Simulation summary

AlN (aluminum nitride), N self-interstitial, charge +1, spin 1, about Cs symmetry, nucleus: Al with 4 N at 1.84 to 1.90 Å, 1.9 Å from the atom with the most spin by DD-PBE0 on HSE06 geometries (remark: the isotropic part lacks core polarization) -> isotropic ²⁷Al hyperfine coupling a 23.8 MHz, axial ²⁷Al hyperfine coupling b (A∥ = a + 2b) 4.59 MHz
alpha-aluminum oxide, F substitutional on O next to the Al vacancy, charge -1, spin 1/2, about C1 symmetry, nucleus: Al with 6 O at 1.75 to 2.08 Å, 1.94 Å from the atom with the most spin by r2SCAN on HSE06 geometries (remark: the isotropic part lacks core polarization) -> isotropic ²⁷Al hyperfine coupling a -14.4 MHz, axial ²⁷Al hyperfine coupling b (A∥ = a + 2b) 1.02 MHz